DFT results

formula  case  method  remark  log10 of the rate constant of crossing the barrier in s⁻¹ (from the adsorbed state, 100 °C)  log10 of the rate constant of crossing the barrier in s⁻¹ (from the adsorbed state, 200 °C)  log10 of the rate constant of crossing the barrier in s⁻¹ (from the adsorbed state, 300 °C)  log10 of the rate constant of crossing the barrier in s⁻¹ (from the adsorbed state, 400 °C)
α-cristobalite SiO2(101) surface with 4.9 single silanol groups/nm²  reaction Ta-O-H* + TiCl4 → Ta-O-TiCl3* + HCl (next cycle's ligand exchange; following O-H* + TaCl5 → O-TaCl4* + HCl and then O-TaCl4* + H2O → O-TaCl3(OH)* + HCl and then O-TaCl3(OH)* + H2O → O-TaCl2(OH)2* + HCl and then O-TaCl2(OH)2* + H2O → O-TaCl(OH)3* + HCl and then O-TaCl(OH)3* + H2O → O-Ta(OH)4* + HCl; the grafted Ta is bonded to one O and one OH of the surface), lateral cell size 1.63 nm²  transition-state theory on HSE06-D3(BJ)//r²SCAN+rVV10  r2SCAN+rVV10 missed its lab check on barriers  1.2  3.7  5.4  6.5